a free-standing (010) film of 2 cation layers cut from monoclinic (P21/c) ZrO2, bare by r2SCAN+rVV10 (remark: the same calculation in HSE06 missed its lab check; it may have no barrier to the lower form; only metastable; the k-mesh can miss a band edge) -> ionisation energy (from the bulk band edge, face with the higher vacuum level) 7.58 eV, ionisation energy (from the bulk band edge, face with the lower vacuum level) 7.54 eV
unsupported 6-cation-layer (010) slab cleaved from ferroelectric o-Hf0.5Zr0.5O2 (Pca21), polar c axis, layer-by-layer Hf/Zr ordering, 1 adsorbed HCl per face per 27 Å² surface unit cell by r2SCAN+rVV10 (remark: the same calculation in HSE06 missed its lab check; sensitive to the arrangement of H; the k-mesh can miss a band edge) -> ionisation energy (from the bulk band edge, mean of both faces) 8.27 eV
unsupported 4-cation-layer (011) slab cleaved from ferroelectric o-HfO2 (Pca21), polar axis along c, 3 H2O adsorbed on each surface and 1 H⁺ transferred from the positive to the negative surface per 37 Å² cell by one-shot HSE06 on r2SCAN+rVV10 orbitals and geometries (remark: this method missed its lab check; some molecules are loosely bound and turn easily; sensitive to the arrangement of H; the k-mesh can miss a band edge) -> ionisation energy (from the bulk band edge, polarization's positive face) 7.37 eV, ionisation energy (from the bulk band edge, polarization's negative face) 7.51 eV